Computed values

We ran r²SCAN+rVV10 on the (191) surface of Cu5Si2 [Cmcm] and found that its work function φ is 4.7 eV.